Calculated properties

According to PET-OMat-S (machine-learned potential), Ag4Ni3Mo (space group R3m, #160) (remark: without LO-TO splitting) has a top optical phonon of 254 cm-1. At the hybrid DFT (HSE06) level, ordered Cd0.8Hg0.2S0.6Te0.4 (space group Cm, #8) shows a calculated band gap of 1.01 eV. At the PET-OMat-S (machine-learned potential) level, PtNi2Cu2Al5 (space group P4mm) shows a shear modulus (Hill average) of 35.72 GPa, a Young's modulus (Hill average) of 98.89 GPa, an elastic constant C11 of 149.4 GPa, an elastic constant C12 of 133.0 GPa, an elastic constant C13 of 140.7 GPa and an elastic constant C33 of 161.9 GPa. At the DFT (PBEsol) level, GaIrTi (space group P63/mmc, #194) shows a lowest optical phonon at the zone centre (negative if imaginary) of 44.47 cm⁻¹. According to MGGAC, Al6ScBAs8 (space group P3m1, #156) has a calculated band gap of 0.93 eV. According to r²SCAN+rVV10, ZrSn2S4Te2 (space group P-3m1, #164) (at a pressure of 6 GPa) has a density of states within about 0.2 eV of the Fermi level of 0.273 states/eV per atom. At the DFT (LDA) level, AlCoPt (space group P63/mmc, #194) shows a net moment of 0.14 μB/atom. According to DFT (r2SCAN), NaLi2Ba3SbBi2 (space group Cm, #8) has a mean electron mass of 0.31 m_e. According to DFT (r2SCAN), ordered Ge0.9Si0.1 (space group I-4, #82) has an energy of formation of 0.00 eV/atom. According to PBE0-1/3, AgBC4PN3 (space group R3m, #160) (+2.4% uniaxial deformation along [11-20], cell otherwise fixed) has a calculated band gap of 6.47 eV. At the TPSS level, SnZrHfS6 (space group P3m1, #156) shows a density of states within about 0.2 eV of the Fermi level of 0.374 states/eV per atom. According to MACE-MPA-0 (machine-learned potential), Cu2La2O5 (space group Pbam, #55) (+1.2% isotropic strain within the (001) plane) has an energy relative to the unstrained cell of 2.161 meV/atom and a mean in-plane stress, positive in tension of 2.237 GPa.